DFT results

crystal	system	theory	remark	H_rel (298 K, separated reactants as zero) [kJ mol⁻¹]
intermediate of the gas-phase ligand exchange Ir(EtCp)(CO)2 + AlH3 → IrH(CO)2 + AlH2(EtCp)	singlet, with both the old and the new bonds	ωB97M-V//ωB97X-D3(BJ)	not checked against measurements	-54.6
gas-phase VOCl₃···AlH(CH₃)₂ adduct formed prior to ligand exchange to VH(O)Cl₂ and Al(CH₃)₂Cl	singlet	PW6B95-D3(BJ)//ωB97X-D3(BJ)	not checked against measurements	-85.9